When a Ga vacancy with added 2 H near the interface of SiO2 on the polar faces of GaN (at a depth of 3.3 Å in GaN, measured from interface 1 between its Ga face (0001) and SiO₂) is calculated with r2SCAN meta-GGA (remark: one site in one model; one charge is only metastable; a broken-symmetry spin state; the same calculation in HSE06 missed its lab check), the (+1/0) charge transition level above the VBM of GaN is -0.08 eV. When a surface Al atom (bonded to 8 Al, and to F of the adsorbate; 0.4 Å above the adsorbate-free surface's top heavy atom) beside reacted NF3 (split into N (on Al) and 3 × F (on Al)) on clean (111) surface of aluminum (adsorbed at a surface density of 0.91 × 10¹⁴ per cm²) is calculated with r²SCAN on r²SCAN+rVV10 geometries (remark: other products may be lower), the atoms-in-molecules (AIM) charge on Al in the ground state is 0.39 e and the q_Bader(Al) with the core hole (hole charge included) is -0.76 e. We ran ωB97X-D3(BJ) on the gas-phase reaction WH₂(CH₃)₄ + H₂ → WH₃(CH₃)₃ + CH₄ and found that its ΔS_rxn at 298 K and 1 bar is 14.3 J/(mol K) and its ΔZPVE from reactants to products is 15.2 kJ/mol. We ran r²SCAN+rVV10 on the band of the Si-O stretch of OH bonded to Si (mixed with the bend of OH bonded to Si; motion of the slab's own bonds; the higher in wavenumber of 2 such; one mode per cell) at the reacting site after the step O-H* + SiH3(NiPr2) → O-SiH3* + HNiPr2 on amorphous SiO₂ surface carrying 4.1 × 10¹⁴ OH/cm² (cell area 1.5 nm²) (remark: one small patch, and a learned potential made the glass; the product may have lower forms) and found that its portion of the band attributable to the stated motion is 55 %. When a C atom (in a molecule with no bond to the surface; bonded to 2 C; one of 2 alike) of intact adsorbed 3-hexyne on hydroxylated α-Al₂O₃(0001) (15.3 bridging OH/nm²) (adsorbed at a surface density of 0.73 × 10¹⁴ per cm²) is calculated with HSE06 ΔSCF on r²SCAN+rVV10 geometries (remark: not checked against measurements), the core-level C 1s binding-energy shift (relative to C bonded to 2 C in gaseous hexyne) is -0.69 eV. When a copper-for-tin substitution in rutile SnO₂ (P4₂/mnm, no. 136) (spin magnetic moments of 3 and 2 μB in charge states 0 and -1, respectively) is calculated with HISS (remark: the spin is unsure; such values missed their lab check), the E_rel (q = 0, from the q = -1 geometry) is 1.23 eV, the Huang–Rhys S of the final charge state 0 after a vertical transition at the geometry of charge state -1 is 35, the effective phonon energy at charge 0, 0/-1 configuration coordinate is 30 meV, the E_rel (q = -1, from the q = 0 geometry) is 1.26 eV, the Huang–Rhys S of the final charge state -1 after a vertical transition at the geometry of charge state 0 is 33 and the effective phonon energy at charge -1, 0/-1 configuration coordinate is 33 meV. When an O atom (bonded to 2 In and 2 Zn; 2.90 Å from the defect) at interstitial H (charge +1; as a hydroxyl; nearest metals In at 2.7 Å, In at 2.8 Å, Zn at 2.8 Å, In at 2.9 Å and In at 3.1 Å) in amorphous In-Zn mixed oxide with a molar In-to-Zn ratio of 2:1 is calculated with r2SCAN meta-GGA (remark: not checked against measurements; a learned potential made the glass; without the cell's charged background, about 0.2 eV higher per unit of positive charge; with the core hole its sign may differ), the initial-state O 1s core-level binding energy shift relative to the O average in the defect-free film is -0.05 eV and the O 1s binding energy shift in the initial-state approximation, relative to the same atom without the defect is 0.17 eV. When a Ga atom (bonded to 4 O; to 5 O without the defect; 3.87 Å from the defect) at an O vacancy (charge +2; the missing O was bonded to 2 Ga and 1 Zn; nearest metals Ga at 1.8 Å, Zn at 2.4 Å, Ga at 2.5 Å, Ga at 3.2 Å and Ga at 3.5 Å) in amorphous Ga-Zn mixed oxide with a molar Ga-to-Zn ratio of 5:1 is calculated with r2SCAN meta-GGA (remark: such values missed their lab check; a learned potential made the glass; the sign means little, as η is near 1), the ⁷¹Ga C_Q is -24.9 MHz and the electric-field-gradient (EFG) asymmetry η is 0.97. When a rhodium-for-aluminum substitution in CuAu-I GaAlAs₂ (ordered phase of the alloy) is calculated with r2SCAN meta-GGA (remark: the spin is unsure), the unpaired electron number in the q = +2 state is 0.0, the unpaired electron number in the q = +1 state is 1, the unpaired electron number in the q = -1 state is 3, the unpaired electron number in the q = -2 state is 2, the Rh site-projected magnetic moment inside the PAW augmentation sphere, defect charge +1 is 0.42 μB and the Rh site-projected magnetic moment inside the PAW augmentation sphere, defect charge -1 is 1.38 μB. When the reaction Ti(N(CH3)2)3(Cp)* + H* → Ti(N(CH3)2)3* + CpH* on Si-terminated C49-TiSi2(021) (axes a < c < b) is calculated with optB88-vdW//rev-vdW-DF2 (remark: this method puts whole depositions too far uphill), the ΔE_r (each adsorbed species calculated separately) is -0.55 eV. When a Zn atom (bonded to 5 O; 2.57 Å from the defect) at an O vacancy holding two H (charge +2; as one H on metal and a hydroxyl; the missing O was bonded to 2 Ga and 1 Zn; nearest metals Ga at 1.5 Å, Zn at 2.4 Å, Ga at 2.5 Å, Zn at 3.1 Å and Zn at 3.3 Å) in amorphous Ga-Zn oxide (Ga:Zn = 1:1) is calculated with LAK on r²SCAN geometries (remark: such values missed their lab check; a learned potential made the glass), the electric quadrupole interaction constant C_Q(⁶⁷Zn) is 18.5 MHz. We ran CCSD(T)//ωB97X-D3(BJ) on the gas-phase protolysis GeCl2I2 + HI → GeClI3 + HCl (remark: the same calculation in ωB97M-V missed its lab check on activation energies; its basis overbinds saddles with such heavy atoms, so the barrier is probably too low) and found that its activation enthalpy at 298 K relative to the separated reactants on the singlet surface is 138.0 kJ/mol. When Ni on Ga's site in GaAl3P4 (P-43m) (an ordered alloy) is calculated with r²SCAN with HSE06 band edges (remark: this method missed its lab check on levels), the zero-phonon line energy E_ZPL for capture of an electron by the defect with charge 0 is 1.24 eV, the reorganization energy for electron capture by the q = 0 defect is 0.20 eV, the mean phonon energy ħω for electron capture at q = 0 is 40 meV, the lower-bound Huang-Rhys factor for capture of an electron by the defect with charge 0 is 5.0, the classical ΔE_b for nonradiative electron capture at charge 0 is 1.36 eV and the 300 K emission peak width (FWHM) for capture of a CBM electron by the 0 charge state is 0.26 eV. When a C atom (in C3H7O; bonded to 3 H and C; one of 2 alike) of reacted iPrOH (split into C3H7O (on Hf) and H (on O)) on bare monoclinic HfO2(001) (coverage 0.95 per nm²) is calculated with PBEsol ΔSCF on r²SCAN+rVV10 geometries (remark: its lab check passed, but had no case like this; the surface is metastable, as it has a lower form; other products may be lower), the binding energy E_b of the carbon 1s level with respect to the vacuum level of the surface without adsorbates (calibrated to one measured line) is 290.03 eV. We ran HSE06-D3(BJ)//r²SCAN+rVV10 on the ligand transfer F* + Hhfac → hfac* + HF, which hands hfac to a top Ga atom (originally bonded to 3 N and 3 F) on GaN(0001) with 0.75 ML F (relative to top-layer Ga) (1.40 nm² surface cell) (remark: not checked against measurements; the polar slab has an unscreened field) and found that its ΔE (separated reactants → separated products, most stable surface structure found) is -1.31 eV. We ran HSE06 ΔSCF on an N atom (bonded to 3 Ga at 1.84 Å; 2.3 Å from the defect's centre; 6.4 Å into the GaN from the interface at the N face (000-1) of GaN) at a Ga vacancy (charge -3; 4.2 Å into the GaN from the interface at the N face (000-1) of GaN) in a stack of Al₂O₃/GaN(0001) interface (remark: atoms' shifts narrowly missed their lab check; one small model of the interface; the glass has partly ordered) and found that its N 1s XPS chemical shift relative to the average binding energy inside defect-free GaN is -2.49 eV.